Calculated properties

According to DFT-HSE06, Ge substituting for As in B4PAsSb2 (R3m) (1 in 4) has a calculated widest DOS gap near the Fermi level E<sub>F</sub> of 0.909 eV and a calculated electronic gap between occupied and empty levels of 0.000 eV.
At the DFT-HSE06 level, Bi<sub>2</sub>GeTeY<sub>4</sub> (No. 10) shows an electronic density of states near the Fermi level (within about 0.4 eV) of 0.146 states/eV per atom.
At the DFT-r2SCAN level, CoRh<sub>2</sub> (No. 164) shows an electronic density of states near the Fermi level (within about 0.2 eV) of 1.151 states/eV per atom, a spin polarization near the Fermi level of -22.33 % and a largest local spin magnetic moment μ<sub>spin</sub> of 2.094 μ_B.
At the r2SCAN+SOC level, Ag<sub>4</sub>Au (No. 139) shows a calculated E<sub>gap</sub> of 0.0 eV.
At the DFT-PBEsol level, Ga<sub>3</sub>Sr<sub>3</sub>Zn<sub>8</sub> (No. 12) shows an electronic density of states near the Fermi level (within about 0.4 eV) of 0.417 states/eV per atom.
According to DFT-r2SCAN, AlGa<sub>3</sub>Pt<sub>2</sub>Sc<sub>2</sub>(010) surface (No. 8) (thickness t = 6.3 Å) has a work function Φ of 4.4 eV.
At the DFT-PBEsol level, SrSiV2O8 (P-3) shows a K<sub>0</sub> of 79 GPa.
At the DFT-r2SCAN level, Ba<sub>3</sub>MnN<sub>3</sub>(0001) surface (No. 176) (thickness t = 10.9 Å) shows a largest local spin magnetic moment μ<sub>spin</sub> of 1.310 μ_B.
According to DFT-HSE06, Ga<sub>2</sub>O<sub>6</sub>Sr<sub>3</sub>(101) surface (No. 139) (thickness t = 7.6 Å) has a calculated direct band gap of 3.542 eV.
At the DFT-PBEsol level, the point defect Ni<sub>Sn</sub> in kesterite Cu<sub>2</sub>S<sub>4</sub>SnZn (sublattice concentration 1/5) (remark: doubtful: the moment doesn't fit the electron count, so bands are partly filled on this k-mesh) shows a cell spin magnetic moment of 1.712 μ_B and a largest local spin magnetic moment μ<sub>spin</sub> of 0.853 μ_B.
At the DFT-r2SCAN level, the point defect Pd<sub>In</sub><sup>0</sup> (14-fold site) in CaIn<sub>6</sub>Pd<sub>6</sub> (No. 12) (26-atom supercell) shows a mean outward displacement of first-shell atoms from the defect site of -0.049 Å and a largest host-atom relaxation distance of 0.221 Å.
According to HISS, the (110) surface of RbKNaSb (F-43m) (11.5 Å film) has an electron affinity χ of 1.9 eV.
According to DFT-HSE06, AgPt<sub>2</sub>Sc<sub>4</sub>Zn(11-20) surface (No. 166) (thickness t = 11.6 Å) (remark: doubtful: it includes the strain energy of another functional's geometry) has a surface energy per unit area of 1.3 J/m2.
According to DFT (LDA), the point defect Zn<sub>In</sub> (site 1 of 3) in CoIn<sub>6</sub> (No. 123) (sublattice concentration 1/24) has an electronic density of states near the Fermi level (within about 0.4 eV) of 0.592 states/eV per atom.
According to DFT-HSE06, the point defect Fe<sub>Ti</sub> in tialite (Al<sub>2</sub>O<sub>5</sub>Ti) (sublattice concentration 1/6) has a substitution energy E<sub>sub</sub> of 6.2 eV.
At the DFT-r2SCAN level, Cu substituting for Pd in MoPd2 (I4/mmm) (1 in 18) shows an electronic density of states near the Fermi level (within about 0.4 eV) of 0.705 states/eV per atom.
According to N12, WMo2CrN4 (P-6m2) has an electronic density of states near the Fermi level (within about 0.4 eV) of 0.569 states/eV per atom.
According to DFT (LDA), K2NaSbO4 (I-4) has an electron effective mass m* of 0.46 m0.
At the DFT-HSE06 level, the point defect Zn<sub>Au</sub><sup>0</sup> in Au<sub>2</sub>Cu<sub>3</sub>Zn<sub>3</sub> (No. 47) (supercell size: 32 atoms, reference: pure elements) (remark: doubtful: it includes the strain energy of another functional's geometry) shows an E<sub>f</sub> of 0.3 eV.
At the DFT (LDA) level, Ni2ZnAl2 (P-3m1) shows an electronic density of states near the Fermi level (within about 0.2 eV) of 0.414 states/eV per atom.
According to DFT-PBEsol, CaGePd(010) surface (No. 14) (thickness t = 5.7 Å) has an electronic density of states near the Fermi level (within about 0.2 eV) of 0.655 states/eV per atom.
According to DFT-r2SCAN, the point defect Au<sub>Cu</sub> in CuIrZn<sub>6</sub> (No. 25) (sublattice concentration 1/4) has an electronic density of states near the Fermi level (within about 0.4 eV) of 0.279 states/eV per atom.
At the r2SCAN+rVV10 level, Al<sub>5</sub>CoCu<sub>2</sub>Ni<sub>2</sub>(110) surface (No. 99) (thickness t = 8.2 Å) shows a net magnetic moment μ of 0.1 μB/atom.
According to DFT-HSE06, Cr<sub>2</sub>Mn<sub>3</sub>V<sub>4</sub>(11-20) surface (No. 164) (thickness t = 8.0 Å) has a work function Φ of 4.8 eV.
According to DFT-PBEsol, Sn2GeTe4 (C2/m) has an average distance d<sub>avg</sub> from Te to the 4 nearest atoms of 2.993 Å.
According to AM05, Al<sub>4</sub>NiPt<sub>3</sub>Sr<sub>2</sub> (No. 115) has an electronic density of states near the Fermi level (within about 0.4 eV) of 0.534 states/eV per atom.
At the DFT-HSE06 level, the point defect Sn<sub>Al</sub> in AlPd<sub>2</sub>ScSr (No. 119) (sublattice concentration 1/5) shows an electronic density of states near the Fermi level (within about 0.4 eV) of 0.555 states/eV per atom.
According to DFT-PBEsol, BNbO<sub>4</sub>(110) surface (No. 216) (thickness t = 5.4 Å) has a calculated E<sub>gap</sub> of 0.6 eV.
According to DFT-PBEsol, the point defect S<sub>i</sub><sup>0</sup> in ordered Cd<sub>0.5</sub>Zn<sub>0.5</sub>S (No. 216) (supercell size: 32 atoms, reference: pure elements) has an E<sub>f</sub> of 1.6 eV.
At the DFT-HSE06 level, the point defect Sn<sub>Ga</sub><sup>0</sup> (site 3 of 4) in AgCa<sub>2</sub>Ga<sub>6</sub>Sn (No. 115) (supercell size: 30 atoms, reference: pure elements) (remark: doubtful: it includes the strain energy of another functional's geometry) shows an E<sub>f</sub> of 0.8 eV.
At the DFT-r2SCAN level, the point defect Na<sub>Pb</sub> (site 2 of 7) in Pb<sub>7</sub>S<sub>3</sub>Se<sub>3</sub>Te (No. 8) (sublattice concentration 1/21) shows a cell parameter a of 7.494 Å, a cell length b of 4.310 Å, a length of lattice vector c of 24.94 Å, an avg. dopant–NN distance (6 neighbors) of 3.044 Å and a per-atom volume change ΔV/V<sub>0</sub> of -1.085 %.
According to DFT-r2SCAN, N<sub>5</sub>Nb<sub>3</sub>Ti<sub>2</sub>(001) surface (No. 12) (thickness t = 9.7 Å) has a work function Φ of 3.1 eV.